Calculated properties

formula & case & method & remark & shortest Ce–F separation, defect charge +1 [angstrom] & off-center displacement of Ce (charge state +1) [angstrom] & shortest Ce–F separation, defect charge 0 [angstrom] & off-center displacement of Ce (charge state 0) [angstrom] & shortest Ce–F separation, defect charge -1 [angstrom] & off-center displacement of Ce (charge state -1) [angstrom] \\
\hline
rhombohedral AlF3 & Ce_Al & DD-RSH-CAM & this charge state isn't settled & 2.09 & 0.00 & 2.20 & 0.00 & 2.24 & 0.33 \\